First-principles data

Task: estimate the DFT-LDA result for WMoS6 (P4/mmm).
Answer: ΔEf -0.1 eV per atom

Task: estimate the RPBE result for α-tungsten(VI) oxide (P4/nmm, No. 129) (remark: doubtful: it includes the strain energy of another functional's geometry).
Answer: ΔEf -2.0 eV per atom
When WO3 (α) is measured, the formation enthalpy is -848 kJ/mol, or -2.197 eV/atom (298 K).

Q: What does PBE+U give for tetragonal Fe₄EuGe₂ (P4₂/mnm, No. 136)?
A: The ΔEf is -0.1 eV per atom.

Task: estimate the BLYP result for trigonal NiKS₆I (P312, No. 149) (remark: doubtful: it includes the strain energy of another functional's geometry).
Answer: ΔEf 0.1 eV per atom